DFT results

When GdRuO3 [Cmcm] (double counting: following, bands: pbesol, kelvin: 600) is calculated with PBEsol+DMFT at 600 K, the fractional character of one magnetic ion type at the poorer band-gap edge from DMFT is 0.00 %. We ran r2SCAN on orthorhombic La₃Si₃Sb [Cmcm, no. 63] (remark: the magnetic order is undecided) and found that its net spin moment is 0.0 μB per atom. We ran HSE06 on monoclinic AlBO₃ [C2/c, no. 15] and found that its calculated band-gap energy is 8.3 eV. When orthorhombic Rb₂ZnSb₂Te₅ [Pnma, no. 62] is calculated with HSEsol, the calculated Eg^dir is 1.29 eV, the D_calc is 5.25 g/cm3 and the signed distance to the hull of all other phases (positive above) is -14 meV/atom. We ran SCAN on CaTcO3 [Pnma] and found that its largest local moment is 1.52 μB, its saturation magnetic polarisation Js is 0.00 T and its energy by which FM order is favored over the best competing order is -244 meV per magnetic atom. We ran r2SCAN on monoclinic Ca₃Ga₃As₄ [C2/m, no. 12] and found that its E_f is -0.9 eV atom⁻¹. We ran r2SCAN on Sr4ON2 [Cmc21] and found that its average volume per atom is 20 A^3/atom. When monoclinic In₂VAsSe₆ [P2₁/m, no. 11] is calculated with r2SCAN+rVV10, the D_calc is 5.57 g/cm3, the signed distance to the hull of all other phases (positive above) is 22 meV/atom, the cohesive energy (E_coh) is 3.55 eV atom⁻¹ and the D(EF) is 0.09 per eV per atom. When orthorhombic Hf₂Mn₄CuGa₂C₃ [Cmcm, no. 63] is calculated with r2SCAN, the E_f is -0.4 eV atom⁻¹. When orthorhombic MnSnVO₆ [P2₁2₁2, no. 18] is calculated with r2SCAN+U+rVV10 (remark: the magnetic order is undecided), the net spin moment is 0.4 μB per atom. We ran r2SCAN on Mn3Al10 [P63/mmc] and found that its stabilisation energy of spiral magnetic order with respect to the lowest-energy collinear order is 0.0 meV per magnetic atom, its twist rate of the spin spiral is 0 ° per nm and its canting angle from collinear alignment of the spin spiral's closest spins that rotate relative to each other is 0.00 degrees. When orthorhombic Pb₅Ti₆SnO₁₈ [Pmm2, no. 25] is calculated with r2SCAN+rVV10, the net spin moment is 0.0 μB per atom.